A mercury substitutional on aluminum in w-AlN (charge 0, spin 1/2, about C3v symmetry, nucleus: N with 4 Al at 1.91 to 1.92 Å, 5.25 Å from the atom with the most spin) was studied in DD-PBE0 on HSE06 geometries, where its isotropic ¹⁴N hfcc equals 4.77 MHz, its ¹⁴N dipolar HFCC A$_{dip}$ (A∥ = A$_{iso}$ + 2A_dip) equals 1.41 MHz, its quadrupolar coupling constant C$_{Q}$ for nitrogen-14 equals 0.22 MHz and its Voronoi spin population of the atom equals 0.027 electrons. A mercury substitutional on silicon in beta-Si$_{3}$N$_{4}$ (charge -3, spin 1/2, about Cs symmetry, nucleus: N with 2 Si at 1.64 Å and 1 Hg at 2.42 Å, 2.42 Å from the atom with the most spin, mean of 2 alike) was studied in r2SCAN on HSE06 geometries (remark: this charge is never the stable one; in a test radical the isotropic part was over 25% off the all-electron value), where its isotropic ¹⁴N hfcc equals 4.97 MHz and its ¹⁴N dipolar HFCC A$_{dip}$ (A∥ = A$_{iso}$ + 2A_dip) equals 2.02 MHz. An oxygen substitutional on nitrogen next to an oxygen substitutional on nitrogen in h-BN (at the measured lattice, charge +1, spin 1/2, about Cs symmetry, nucleus: N with 3 B at 1.45 Å, 3.9 Å from the atom with the most spin, mean of 2 alike) was studied in PBEsol on HSE06 geometries, where its isotropic ¹⁴N hfcc equals 0.83 MHz, its ¹⁴N dipolar HFCC A$_{dip}$ (A∥ = A$_{iso}$ + 2A_dip) equals 0.16 MHz, its quadrupolar coupling constant C$_{Q}$ for nitrogen-14 equals 0.22 MHz and its Voronoi spin population of the atom equals 0.002 electrons. Li on Ga's site next to Mn on Ga's site in wurtzite GaN [P63mc] (charge 0, spin 1, about Cs symmetry, nucleus: N with 1 Mn at 1.71 Å, 2 Ga at 2.00 Å and 1 Li at 2.27 Å, 1.71 Å from the atom with the most spin) was studied in PBEsol on HSE06 geometries, where its isotropic ¹⁴N hfcc equals -1.14 MHz, its ¹⁴N dipolar HFCC A$_{dip}$ (A∥ = A$_{iso}$ + 2A_dip) equals -1.48 MHz, its quadrupolar coupling constant C$_{Q}$ for nitrogen-14 equals 0.62 MHz and its Voronoi spin population of the atom equals 0.041 electrons.